Computed values

With PBEsol ΔSCF on r2SCAN+rVV10 geometries, we obtain for a C atom (in CO; bonded to O, and to 3 Pt of the surface; one of 2 alike) of the adsorbed product of the step Co(C5H5)(CO)* → Co(C5H5)* + CO* (earlier: CoCp(CO)2 dissociates at its bond to CO) on Pt(111) (clean surface) (θ = 0.94 nm⁻²) (remark: not checked against measurements; the program warned about the relaxation's electronic state; the product may have lower forms) a C 1s CLS (ref. C bonded to O and Co in gaseous Co(C5H5)(CO)2, work function of the adsorbate-free surface added) of -1.14 eV. Calculations on a Zn atom (bonded to 4 O; 3.21 Å from the defect) at an O vacancy holding one H (charge -1; as H on metal; the missing O was bonded to 2 In and 1 Zn; nearest metals Zn at 1.9 Å, In at 2.1 Å, In at 2.2 Å, Zn at 2.6 Å and Zn at 2.9 Å) in amorphous oxide of In and Zn in the atomic ratio 1:3 with r2SCAN meta-GGA (remark: such values missed their lab check; a learned potential made the glass; it may ionize in a larger cell; metals trap two of the electrons, and in HSE06 such forms are almost never as stable as charge +1) yield a ⁶⁷Zn quadrupole coupling constant (C_Q) of -14.3 MHz and an asymmetry parameter of the nuclear quadrupole interaction of 0.47. With r2SCAN meta-GGA, we obtain for the (10-10) face of Pd2Al3 (space group P-3m1) (D513 structure, 18.2 Å slab, relaxed in the 1×1 cell, cut between atomic planes 1.22 Å apart, with Al outermost on one side and Pd and Al on the other, on the side cut with Al outermost, for the Pd atom 1.08 Å below the outermost atom) an atomic displacement along the outward surface normal from the bulk-truncated position of 0.07 angstrom, a displacement parallel to the surface from the ideal bulk site of 0.07 angstrom, a Bader charge of -2.75 e and a minimum Pd-Al distance of 2.398 angstrom. Calculations on the second TS in the oxidation of the Si-Ge linkage of the SiF3-Ge(GeH3)3 SiGe cluster by H2O2 in aqueous solution (3 further explicit waters, etchant at 1 mol/L, multistep oxidation; at this point: Ge-O forms, Si-Ge breaks, O-O breaks and H transfer) with ωB97M-V/SMD//B3LYP-D4 yield a Si(central)–Ge(leaving) Wiberg index of 0.64, an IAO charge on the central Si atom of 1.78 e and an IAO charge on the leaving Ge of -0.16 e. With HSE06 on r2SCAN+rVV10 geometries, we obtain for polar Pca2₁ ZrO2 with anion-site N at 3.12% and charge-compensating O vacancies at 1.56% of the O sites ((111) film at -2% biaxial strain (Zr32O61N2 cell), homogeneous reversal with exchange of polar and spacer layer roles) (remark: not checked against measurements) a ferroelectric switching energy barrier of 48.0 meV per formula unit. Calculations on an O atom (bonded to 1 In and 2 Ga; 3.55 Å from the defect) at interstitial H (charge -1; as H on metal; nearest metals Ga at 1.6 Å, Ga at 1.6 Å, Ga at 2.5 Å, Ga at 3.1 Å and Ga at 3.3 Å) in amorphous In-Ga-Zn oxide (In:Ga:Zn = 1:4:1) with HSE06 on r2SCAN geometries (remark: such values missed their lab check; a learned potential made the glass; usually not the lowest form at this charge; includes a lasting rearrangement of the glass) yield a ¹⁷O quadrupole coupling constant (C_Q) of 5.69 MHz. With HSE06 hybrid DFT, we obtain for a defect pair of an Y substitutional on Hf and a F substitutional on O in ordered Hf0.5Zr0.5O2 (space group Pc) (polar orthorhombic phase, Hf and Zr in alternate (001) planes, charge +1, spin 1/2, on the O site with 2 Hf and 1 Zr at a mean 2.11 Å, about C1 symmetry, nucleus: O with 2 Zr at 2.12 to 2.17 Å, 1 O at 2.35 Å and 1 Y at 2.35 Å, with the most spin) (remark: a lower, rearranged state exists) a smallest-magnitude principal value of the ¹⁷O hyperfine tensor of 44.9 MHz, a ¹⁷O HFC principal value A_ii (second largest in magnitude) of 46.3 MHz, a principal component of A(¹⁷O) with the largest absolute value of -248 MHz and a core correction A_1c to the ¹⁷O Fermi-contact hyperfine coupling of 84.1 MHz. With DFT (PBEsol), we obtain for the band of the twist of CH2 bonded to two Mo and O (one mode per cell) at the reacting site after the step OMe* → H2C=O* + H* (earlier: OMe is adsorbed alone) on Mo(110) (clean) (cell area 1.1 nm²) (remark: such values missed their lab check in r2SCAN+rVV10; the product may have lower forms) a ν̃_harm of 1026 1/cm. Calculations on an ordered monolayer of the thiol C10H5F17S (R-SH → RS* + ½ H2, R = 1H,1H,2H,2H-perfluorodecyl) on unmodified aluminum (111) (molecular coverage 3.63 nm⁻², 1 per periodic cell) with rev-vdW-DF2 (remark: this kind of calculation missed its lab check) yield a molecular layer thickness, taken as the vertical distance from the uncoated surface's top atom to the layer's top atom, H not counted of 14.2 angstrom. With r2SCAN meta-GGA, we obtain for an O atom (bonded to 1 In and 3 Zn; 3.29 Å from the defect) at an O vacancy (charge 0; the missing O was bonded to 1 In and 3 Zn; nearest metals Zn at 1.7 Å, Zn at 1.7 Å, Zn at 1.7 Å, In at 2.5 Å and In at 3.4 Å) in amorphous oxide of In and Zn in the atomic ratio 1:5 (remark: not checked against measurements; a learned potential made the glass; with the core hole its sign may differ) an initial-state O 1s core-level shift (CLS) from the mean O binding energy in the defect-free film of -0.21 eV and a change in the atom's initial-state O 1s binding energy on introducing the defect of 0.06 eV. Calculations on an O atom (bonded to 3 Zn at 1.91 to 1.95 Å) in amorphous In-Zn oxide (In:Zn = 1:1) (defect-free, quenched sample 5) with LAK on r2SCAN geometries (remark: such values missed their lab check; a learned potential made the glass) yield a ¹⁷O quadrupole coupling constant (C_Q) of -3.65 MHz. Calculations on the reaction SiHOCH3* → CH3O* + SiH* on Si-terminated ZrSi2(021) (axes c < a < b) with r2SCAN+rVV10//rev-vdW-DF2 (remark: the same calculation in rev-vdW-DF2 missed its lab check) yield an E_a from the adsorbed reactant of 0.60 eV.